LaLuAl2O6 (Imm2), -1% biaxial strain in the (100) plane by GGA-PBE -> calculated bandgap energy 4.5 eV